DFT results

r2SCAN+rVV10 predicts that GaAsSe in Pnma has an elastic shear modulus of 12 GPa and a modulus of elasticity of 31 GPa.
r2SCAN+rVV10 gives SrBr2·H2O in Pnma a bulk elastic modulus of 32 GPa.
r2SCAN gives the (001) surface of HfTa3Si2 in Fmm2 a surface energy per unit area of 2.97 J m⁻².
r2SCAN gives LaNbSi in P4/nmm an elastic shear modulus of 22 GPa and a modulus of elasticity of 59 GPa.
the RPA on a second structure type (on r2SCAN's orbitals) gives PtIn2 in Fm-3m a relative energy ΔE of the rutile-type structure (RPA) of 219 meV atom⁻¹ and an abs(ΔE_RPA) relative to the rutile phase of 219 meV atom⁻¹.
r2SCAN gives Li3Sc(BO3)2 in P21/c (species: CO2 H2O) an energy released on CO2 uptake of 1.41 eV per molecule, a relative mass taken up as CO2 in the first step of 14.4 %, an energy released on H2O uptake of 0.70 eV per molecule and a relative mass taken up as H2O in the first step of 58.9 %.
r2SCAN gives the (121) YInS3 surface in Pnma a surface energy per unit area of 0.54 J m⁻².
r2SCAN predicts that the (211) MnFe7 surface in I4/mmm has a surface energy per unit area of 2.36 J m⁻².
r2SCAN0 predicts that monoclinic molybdenum dioxide in P21/c has a theoretical electronic band gap of 1.50 eV.
r2SCAN predicts that the (001) Hf3ZnO surface in Cmcm has a surface energy per unit area of 2.04 J m⁻².
r2SCAN+rVV10 gives NaZn2GaTe4 in I-42m an average volume per atom of 30.7 A^3/atom.
the RPA on formation and cohesion (on r2SCAN's orbitals) gives Li2CaI4 in C2/m a random-phase-approximation (RPA) formation energy of -1.59 eV/atom and a RPA atomization energy per atom of 2.90 eV/atom.
G₀W₀@r2SCAN (with r2SCAN's spin-orbit coupling added) predicts that GeSiO4 in I-4 has a theoretical lowest direct G₀W₀ quasiparticle gap including SOC of 8.69 eV and a theoretical offset of the smallest direct gap above the band gap in G0W0 with SOC of 0.07 eV.
HSE06 predicts that AgCuGa2Se4 in I-4 has an average volume per atom of 23.6 A^3/atom.
r2SCAN gives Ho2V2O7 in Fd-3m (remark: 4f moments left out) a net magnetic moment μ of 0.18 Bohr magnetons per atom.
r2SCAN gives titanite-type CaAlSiO4F a mass per unit volume of 3.44 g/cm³, an energy relative to competing phases of -1 meV atom⁻¹ and a cohesive energy of 6.26 eV/atom.